rhombohedral cesium dibromoiodate(I) (CsIBr2) in #166 was studied in HSEsol, where its volume equals 38.6 Å³/atom.